We ran r²SCAN+rVV10 on C$_{15}$H$_{18}$O$_7$ (space group P2$_1$) and found that its heat of formation is -0.37 eV/atom.

We ran r²SCAN on Hf2V4Ga3N3 (space group C2/c) and found that its heat of formation is -1.04 eV/atom.

When Ba$_3$AmTa$_2$O$_9$ (space group P$\bar{3}$m1) is calculated with r²SCAN, the heat of formation is -3.23 eV/atom.

We ran r²SCAN on PdAuGe$_2$ (space group P2$_1$/m) and found that its heat of formation is -0.09 eV/atom.

We ran r²SCAN on CsMgVO$_4$ (space group P2$_1$/m) and found that its heat of formation is -2.66 eV/atom.

In the lab, LaNi5 (P6/mmm) shows a formation enthalpy of -158.9 kJ/mol (CaCu5 type). When CaCu5-type LaNi$_5$ is calculated with r²SCAN, the heat of formation is -0.23 eV/atom.

We ran r²SCAN on DyPdAs (space group Pnma) and found that its heat of formation is -1.33 eV/atom.

When MoTeO$_6$ (space group R$\bar{3}$) is calculated with r²SCAN, the heat of formation is -1.45 eV/atom.